DFT results

## Zn replacing Hf near the interface of an amorphous HfO<sub>2</sub> layer on amorphous InGa<sub>3</sub>Zn<sub>2</sub>O<sub>8</sub>, z = 1.0 Å into a-HfO<sub>2</sub> (z = 0 at interface 1), bonding neighbors: 5 O
HISS results
remark: one site in one model; involves a charge at which the stack's own anions bond to each other; the same calculation in HSE06 missed its lab check
E<sub>t</sub> − E<sub>v</sub> (+1/0), a-InGa<sub>3</sub>Zn<sub>2</sub>O<sub>8</sub>: 2.06 eV